Within harmonic transition-state theory on r2SCAN+rVV10//rev-vdW-DF2, CH$_{3}$C(C)CHC(C)CH$_{3}$(a) → CH$_{3}$C(C)CHC(C)CH$_{2}$(a) + H(a) on the Ru(0001) facet (remark: the same calculation in rev-vdW-DF2 missed its lab check on barriers) is found to have a log10 of the forward rate constant in s⁻¹ at 200 °C of 3.1, a log10 of the forward rate constant in s⁻¹ at 300 °C of 4.8, a log10 of the forward rate constant in s⁻¹ at 400 °C of 6.0 and a log10 of the reverse rate coefficient in s⁻¹ per surface site at 300 °C, for unit coverages of the reacting species of 4.0.